Within r²SCAN, a Ga atom (neighbours O at 1.83, 1.85, 1.89 and 1.97 Å; nearest metal Ga at 2.99 Å; 4.15 Å from the defect) at an O vacancy holding one H (charge 0; as H on metal; the missing O was bonded to 1 In and 2 Ga; nearest metals Ga at 1.9 Å, In at 2.2 Å, Ga at 2.3 Å, Ga at 3.1 Å and Ga at 3.5 Å) in amorphous In-Ga oxide (In:Ga = 1:5) (remark: not checked against measurements; a learned potential made the glass; this method's Ga and In couplings were 30 to 70% too small in two measured radicals; the isotropic part lacks core polarization; this form is never the stable one in HSE06) is found to have a ⁶⁹Ga isotropic hyperfine coupling constant of 447 MHz, a smallest-magnitude principal value of the ⁶⁹Ga hyperfine tensor of 424 MHz, a principal ⁶⁹Ga HFCC (middle in magnitude) of 426 MHz and a principal ⁶⁹Ga HFCC (largest in magnitude) of 491 MHz.
Within r²SCAN, a Ga atom (neighbours O at 1.83 and 1.89 Å; H at 1.56 Å; nearest metal Zn at 2.54 Å; 1.56 Å from the defect) with the most spin in its sphere at an O vacancy with one H 2.5 Å away (charge 0; as H on metal; the missing O was bonded to 1 Ga and 2 Zn; the metals nearest to the vacant site are Ga at 1.6 Å, Zn at 1.7 Å, Zn at 2.3 Å, Ga at 3.2 Å and Ga at 3.4 Å) in amorphous GaZnO_x (Ga/Zn = 1/1) (remark: not checked against measurements; a learned potential made the glass; this method's Ga and In couplings were 30 to 70% too small in two measured radicals; the isotropic part lacks core polarization; this form is never the stable one in HSE06) is found to have a ⁶⁹Ga isotropic hyperfine coupling constant of 636 MHz, a smallest-magnitude principal value of the ⁶⁹Ga hyperfine tensor of 557 MHz, a principal ⁶⁹Ga HFCC (middle in magnitude) of 561 MHz and a principal ⁶⁹Ga HFCC (largest in magnitude) of 790 MHz.
Within HSE06 on r2SCAN geometries, a Ga atom (neighbours O at 1.82, 1.82, 1.84 and 1.97 Å; nearest metal Zn at 3.06 Å; 5.07 Å from the defect) at an O vacancy holding one H (charge 0; as H on metal; the missing O was bonded to 2 Ga and 1 Zn; nearest metals Ga at 1.8 Å, Zn at 2.0 Å, Ga at 2.4 Å, Ga at 2.6 Å and Zn at 3.2 Å) in amorphous GaZnO_x (Ga/Zn = 2/1) (remark: not checked against measurements; a learned potential made the glass; it may ionize in a larger cell; this method's Ga and In couplings were 30 to 70% too small in two measured radicals; the isotropic part lacks core polarization; this form is never the stable one in HSE06) is found to have a ⁶⁹Ga isotropic hyperfine coupling constant of 106 MHz, a smallest-magnitude principal value of the ⁶⁹Ga hyperfine tensor of 103 MHz, a principal ⁶⁹Ga HFCC (middle in magnitude) of 103 MHz and a principal ⁶⁹Ga HFCC (largest in magnitude) of 112 MHz.
A Ga atom (neighbours O at 1.85, 1.88 and 1.93 Å; nearest metal Ga at 3.09 Å; 1.75 Å from the defect) with the most spin in its sphere at an O vacancy holding one H (charge 0; as H on metal; the missing O was bonded to 1 In, 2 Ga and 1 Zn; nearest metals Ga at 1.8 Å, In at 1.9 Å, Zn at 2.6 Å, Ga at 2.6 Å and In at 3.6 Å) in amorphous phase of In-Ga-Zn-O with 1:2:1 cation stoichiometry was studied in LAK on r2SCAN geometries (remark: not checked against measurements; a learned potential made the glass; the isotropic part lacks core polarization; this form is never the stable one in HSE06), where its ⁶⁹Ga isotropic hyperfine coupling constant equals 1746 MHz, its smallest-magnitude principal value of the ⁶⁹Ga hyperfine tensor equals 1682 MHz, its principal ⁶⁹Ga HFCC (middle in magnitude) equals 1686 MHz and its principal ⁶⁹Ga HFCC (largest in magnitude) equals 1869 MHz.
A Ga atom (neighbours O at 1.82, 1.85, 1.86 and 1.87 Å; nearest metal Ga at 3.05 Å; 5.21 Å from the defect) at an O vacancy holding one H (charge 0; as H on metal; the missing O was bonded to 4 Ga; nearest metals Ga at 1.7 Å, Ga at 2.2 Å, Ga at 2.2 Å, Ga at 2.3 Å and Ga at 3.4 Å) in amorphous Ga<sub>2</sub>O<sub>3</sub> (a-Ga<sub>2</sub>O<sub>3</sub>) was studied in HSE06 on r2SCAN geometries (remark: not checked against measurements; a learned potential made the glass; this method's Ga and In couplings were 30 to 70% too small in two measured radicals; the isotropic part lacks core polarization; this form is never the stable one in HSE06), where its ⁶⁹Ga isotropic hyperfine coupling constant equals 82.0 MHz, its smallest-magnitude principal value of the ⁶⁹Ga hyperfine tensor equals 80.0 MHz, its principal ⁶⁹Ga HFCC (middle in magnitude) equals 80.0 MHz and its principal ⁶⁹Ga HFCC (largest in magnitude) equals 86.0 MHz.
Within LAK on r2SCAN geometries, a Ga atom (neighbours O at 1.87, 1.88 and 1.90 Å; H at 1.73 Å; nearest metal Ga at 2.91 Å; 1.66 Å from the defect) at an O vacancy holding one H (charge 0; as H on metal; the missing O was bonded to 2 Ga and 1 Zn; nearest metals Ga at 1.7 Å, Ga at 1.8 Å, Zn at 2.0 Å, Zn at 3.8 Å and In at 3.8 Å) in amorphous InGaZnO<sub>4</sub> (a-InGaZnO<sub>4</sub>) (remark: not checked against measurements; a learned potential made the glass; it may ionize in a larger cell; the isotropic part lacks core polarization; this form is never the stable one in HSE06) is found to have a ⁶⁹Ga isotropic hyperfine coupling constant of 75.0 MHz, a smallest-magnitude principal value of the ⁶⁹Ga hyperfine tensor of 50.0 MHz, a principal ⁶⁹Ga HFCC (middle in magnitude) of 52.0 MHz and a principal ⁶⁹Ga HFCC (largest in magnitude) of 122 MHz.